Q: What does r²SCAN give for CuCd2GaS4 [Cm]?
A: The κ_L along the highest-κ direction at 300 K (r2SCAN, BTE) is 3.05 W m⁻¹ K⁻¹.

Task: estimate the r²SCAN result for Mg4Zr12C3N13 [R-3m].
Answer: intermediate principal plasma energy normalized to the largest 1, total solar absorptance of a smooth, flat surface 54 %, daylight transmittance at a film thickness of 200 nm 9 %, LSPR quality factor −ε′/ε″ (λ = 555 nm) 0.00, reflectance (555 nm) 9 % and 555 nm reflectivity contrast between light polarizations 0 points

Task: estimate the HSE06+D3 result for Ga(IO3)3 [P63].
Answer: magnetic moment per atom 0.00 μB/atom

Q: What does r²SCAN give for PdPtS2 [Pmmm]?
A: The crystallographic density D_x is 8.08 g cm⁻³, the E_hull (compound itself excluded from the hull) is 3 meV per atom and the atomization energy per atom is 4.43 eV atom⁻¹.

Measurements on Al2O3 (α, R-3c) find a band gap of 8.8 eV (direct).
Task: estimate the DD-RSH-CAM result for aluminum oxide (Al2O3) [Pbcn].
Answer: calculated band gap E_g 9.33 eV

Q: What does r²SCAN's bands fitted to HSE06's (with spin-orbit coupling) give for Sr2GeI2 [C2/m] (temperature: 600, bands: hse06, doping: 19)?
A: The E_g used (HSE06+SOC, < 0 for band overlap) is 0.48 eV.

Q: What does r²SCAN+U with independent particles and r²SCAN+U's gap give for LaTi7O12 [P1] (gap: own, wavelength: 589, thickness: 30)?
A: The spread in the absorption edge across light polarizations is 0.09 eV, the absorption coefficient at 589 nm is 18.15 per μm, the theoretical maximum solar cell efficiency for a film 30 nm thick is 10.9 % and the independent-particle electronic dielectric constant is 7.94.

Task: estimate the r²SCAN result for aluminum antimonate (AlSbO4) [Pbcn].
Answer: crystallographic density D_x 5.95 g cm⁻³, E_hull (compound itself excluded from the hull) 12 meV per atom and atomization energy per atom 5.22 eV atom⁻¹